Calculated properties

Task: estimate the r2SCAN on HSE06 geometries result for a complex of P substituting for N and Mn substituting for Ga (P<sub>N</sub>–Mn<sub>Ga</sub>) in wurtzite gallium nitride (space group P6<sub>3</sub>mc, No. 186) (charge +1, spin 3/2, about Cs symmetry, nucleus: P with 1 Mn at 2.21 Å and 3 Ga at 2.25 to 2.26 Å, part of the defect, 2.21 Å from the atom with the most spin) (remark: the isotropic part lacks core polarization).
Answer: isotropic ³¹P hyperfine coupling a -41.7 MHz and axial ³¹P hyperfine coupling b (A∥ = a + 2b) -15.4 MHz